Calculated properties

Compound, Space group, System, Theory, Remark, Result
α-cristobalite SiO2, P41212, "Pd substituting for Si, 1 in 8", r2SCAN, -, ΔE_sub 10.85 eV
PdPt, P-6m2, "neutral V(Pt) center, 36-atom simulation cell, Pt-rich chemical potentials", HSE06, doubtful: it includes the strain energy of another functional's geometry, formation energy 1.48 eV
Hf3Pd2Al3, P-62m, -, mBEEF, -, calculated bandgap energy 0.00 eV
Al8CoHf2, P4/mmm, "neutral V(Al) center (site 2 of 3), supercell size: 33 atoms", r2SCAN, -, average outward displacement of the defect's nearest neighbors -0.029 Å; max. displacement of host atoms 0.054 Å